{"compound": "AlAs4In3", "space_group": "Amm2", "method": "HSE", "calculated E_gap [eV]": 0.72}
{"compound": "GeSeSnTe", "space_group": "Cc", "method": "GGA-PBEsol", "remark": "doubtful: the gap is so narrow that the bands may be crossed or inverted", "calculated E_gap [eV]": 0.11}
{"compound": "Fr8HfTe8Zr", "space_group": "Amm2", "method": "HSE", "calculated E_gap [eV]": 2.92}
{"compound": "Au6In2Pd", "space_group": "C2/m", "method": "HSE", "calculated E_gap [eV]": 0.00}
{"compound": "CuH2K", "space_group": "I-42d", "method": "r²SCAN", "calculated E_gap [eV]": 2.66}
{"compound": "Cs2AgAuBr6", "space_group": "I4/mmm", "method": "GGA-PBEsol", "calculated E_gap [eV]": 0.40}
{"compound": "Ta3Cu2Al3", "space_group": "P3m1", "method": "r2SCAN+SOC", "calculated E_gap [eV]": 0.00}
{"compound": "InNZr2", "space_group": "R-3m", "system": "(11-20)-oriented surface, 9.8 Å film", "method": "vdW-DF3-opt2", "calculated E_gap [eV]": 0.00}
{"compound": "Y2IrGa3", "space_group": "P63/mmc", "method": "r²SCAN", "calculated E_gap [eV]": 0.00}
{"compound": "LaPt2Y", "space_group": "Amm2", "method": "MS-B86bl", "calculated E_gap [eV]": 0.00}
{"compound": "Rh2ZnGe", "space_group": "Fm-3m", "system": "(110) surface, 4.2 Å film", "method": "HSE", "calculated E_gap [eV]": 0.00}
{"compound": "BNbSe", "space_group": "R-3m", "system": "2D slab, 1 layer", "method": "r2SCAN+D3(BJ)", "calculated E_gap [eV]": 0.00}